We ran optB88-vdW on Ta4RhGa in I422 and found that its density of states within about 0.4 eV of the Fermi level is 0.895 states/eV per atom.

We ran r2SCAN on scandium-site ruthenium in AlB2-type B2Sc (substituted fraction x = 1/8) and found that its density of states within about 0.4 eV of the Fermi level is 0.195 states/eV per atom.